Ga4Al2N5P (No. 8), neutral vacancy on the Ga sublattice (site 3 of 4), 36 atoms per supercell, pure elements as reference
functional: PBEsol
formation energy: 4.37 eV

Ge5Si3 (No. 38), neutral Si interstitial, germanium-rich, 48 atoms/cell
functional: r²SCAN+SOC
remark: doubtful: it includes the strain energy of another functional's geometry
formation energy: 4.03 eV

KAuSe2 (No. 127), neutral vacancy on the Au sublattice, 32 atoms per supercell, pure elements as reference
functional: r²SCAN
formation energy: 1.82 eV

Bi2Sb2Se3Te3, neutral Sb antisite on the Te site (3-fold site) in a sheet, 20 atoms per supercell, pure elements as reference
functional: LAK
remark: doubtful: it includes the strain energy of another functional's geometry
formation energy: 0.65 eV

V2Ru3 (No. 139), neutral vacancy on the Ru sublattice (4-fold site), vanadium-rich, 25 atoms/cell
functional: PBEsol
formation energy: 1.16 eV

Cu9ZnGa2 (No. 123), neutral vacancy on the Cu sublattice (site 2 of 4), 48 atoms per supercell, pure elements as reference
functional: r²SCAN+D3(BJ)-ATM+SOC
remark: doubtful: it includes the strain energy of another functional's geometry
formation energy: 0.91 eV

Mg6Ag2Ga (No. 164), neutral Ag antisite on the Mg site (next to 4 Ag, 3 Ga and 7 Mg), 36 atoms per supercell, pure elements as reference
functional: OFR2
remark: doubtful: it includes the strain energy of another functional's geometry
formation energy: 0.34 eV

Mn2IrCo2PtGa2 (P-4m2), neutral Ga-on-Mn antisite, 32-atom cell, from the pure elements
functional: PBEsol
formation energy: -0.29 eV